Crystal  Symmetry  Method  Remark  ΔH_mix from the Im-3m end members Li and Na [meV per atom]
NaLi5  P-3m1  LAK  doubtful: it includes the strain energy of another functional's geometry  26.74